Calculated properties

Calculations on a (110)-oriented film of Ir₄Co₅ (~11 Å thick ({100} of the parent cubic lattice), outermost Co replaced by Ru) with PBEsol yield a magnetization M of 0.4 μ_B/atom.

With MS0, we obtain for the (010) surface of V₄Ni₂P₃ (Amm2, No. 38) (slab thickness = 5.2 Å) (remark: doubtful) a magnetization M of 0.4 μ_B/atom.